First-principles data

TiSeS (P-3m1), Bi dopant on a Se site (BiSe), 25% Bi
functional: WC
density of states within about 0.4 eV of the Fermi level: 0.366 states/eV per atom

Zr5Ge3 (P6_3/mcm), Ga dopant on a Ge site (GaGe), 16.7% Ga
functional: LAK
density of states within about 0.4 eV of the Fermi level: 0.476 states/eV per atom

CdAg2Li (Fm-3m), neutral Ag antisite on the Cd site (AgCd), 32-atom cell
functional: PBE
density of states within about 0.4 eV of the Fermi level: 0.310 states/eV per atom

Sn2CGe (P-4m2), neutral native Sn interstitial (Sn(i)), 32-atom cell
functional: PBE
density of states within about 0.4 eV of the Fermi level: 0.236 states/eV per atom

NbTiO4 (P-42_1m), neutral O vacancy (VO) (next to 1 Nb and 2 Ti), 24-atom cell
functional: PBE
density of states within about 0.4 eV of the Fermi level: 0.580 states/eV per atom

NbTiBa2O6 (Cmmm), P dopant on an O site (PO) (next to 2 Ti), 1 in 18
functional: r2SCAN+D3(BJ)
density of states within about 0.4 eV of the Fermi level: 0.186 states/eV per atom

Sn2CuAuNi4 (R-3m)
functional: r²SCAN
density of states within about 0.4 eV of the Fermi level: 0.506 states/eV per atom

Al (I4/mmm)
functional: r²SCAN
density of states within about 0.4 eV of the Fermi level: 0.357 states/eV per atom

NbTa3S8 (P-3m1)
functional: r2SCAN+SOC
density of states within about 0.4 eV of the Fermi level: 0.467 states/eV per atom

HfSrSb2 (R-3m), neutral Sb vacancy (VSb), 28-atom cell
functional: r2SCAN+rVV10
density of states within about 0.4 eV of the Fermi level: 0.341 states/eV per atom

TiBaGe (P4/nmm), under -1.6% of biaxial strain in the (001) plane
functional: PBEsol
density of states within about 0.4 eV of the Fermi level: 1.195 states/eV per atom

Ti2SiGe (Pmmm), Sb substituting for Ge, 25% Sb
functional: PBEsol
density of states within about 0.4 eV of the Fermi level: 0.662 states/eV per atom

CoNb4Si (P4/mcc)
functional: PBEsol
density of states within about 0.4 eV of the Fermi level: 0.907 states/eV per atom

Sn2GeSi (P3m1), neutral Ge antisite on the Si site (GeSi) (next to 1 Ge and 3 Sn), 32-atom cell
functional: PBEsol
density of states within about 0.4 eV of the Fermi level: 0.153 states/eV per atom

Nb4Se7Te (P3m1), neutral Te-on-Se antisite (site 2 of 7), 36-atom cell
functional: PBE
remark: doubtful
density of states within about 0.4 eV of the Fermi level: 0.728 states/eV per atom

Al4ZnNi (I422)
functional: PBE
density of states within about 0.4 eV of the Fermi level: 0.343 states/eV per atom

face-centered cubic Pt, neutral H interstitial (H(i)), 27-atom cell
functional: WC
density of states within about 0.4 eV of the Fermi level: 1.471 states/eV per atom

Ti8C5 (R-3m), neutral C vacancy (VC) (site 3 of 3), 26-atom cell
functional: PBEsol
density of states within about 0.4 eV of the Fermi level: 0.574 states/eV per atom

IrCuAl4 (I422), Ga substituting for Al, 1 in 16
functional: r²SCAN
density of states within about 0.4 eV of the Fermi level: 0.374 states/eV per atom

Al2NbTi3C2 (P3m1), neutral Al antisite on the C site (AlC) (next to 3 Nb and 3 Ti), 32-atom cell
functional: PBE
density of states within about 0.4 eV of the Fermi level: 0.396 states/eV per atom

Cu3InO2 (R-3m), Cd dopant on an In site (CdIn), 1 in 4
functional: PW91
density of states within about 0.4 eV of the Fermi level: 0.153 states/eV per atom

Pt8In2As (P4/mmm), Ag substituting for Pt (site 3 of 3), 6.25% Ag
functional: rVV10
density of states within about 0.4 eV of the Fermi level: 0.373 states/eV per atom

Ni5CoFe4Ru2 (I4mm)
functional: PBE
density of states within about 0.4 eV of the Fermi level: 0.939 states/eV per atom
spin polarisation near the Fermi level: -20.46 %
largest spin moment on one atom: 2.782 μB

NbTaC2 (P-6m2), P dopant on a C site (PC) (next to 3 Nb and 3 Ta), under +1.5% of biaxial strain in the (0001) plane, 25% P
functional: PBE
density of states within about 0.4 eV of the Fermi level: 0.642 states/eV per atom

Sn2S2SeTe (P3m1), neutral native S interstitial (S(i)), 24-atom cell
functional: RPBE+D3
density of states within about 0.4 eV of the Fermi level: 0.292 states/eV per atom

Bi2K (Fd-3m), neutral Bi vacancy (VBi), 24-atom cell
functional: revPBE
remark: doubtful: the k-mesh, or the interpolation on it, may be too coarse
density of states within about 0.4 eV of the Fermi level: 0.323 states/eV per atom

NiFeS2, atomically thin sheet
functional: PBE
density of states within about 0.4 eV of the Fermi level: 0.793 states/eV per atom
spin polarisation near the Fermi level: 32.63 %
largest spin moment on one atom: 1.074 μB

MoWNb2Se8 (Pmm2), neutral Nb vacancy (VNb) (site 2 of 2), 24-atom cell
functional: LDA
density of states within about 0.4 eV of the Fermi level: 0.290 states/eV per atom

Pb3Si3N8 (C2), S dopant on a N site (SN) (site 1 of 4), 6.25% S
functional: LDA
remark: doubtful
density of states within about 0.4 eV of the Fermi level: 0.108 states/eV per atom

MoTiSe4 (P-6m2)
functional: LDA
density of states within about 0.4 eV of the Fermi level: 0.329 states/eV per atom

In4CN3 (Pm-3m)
functional: rSCAN
density of states within about 0.4 eV of the Fermi level: 0.301 states/eV per atom

Sn3La5 (P6_3/mcm), neutral H interstitial (H(i)), 32-atom cell
functional: LDA
density of states within about 0.4 eV of the Fermi level: 0.949 states/eV per atom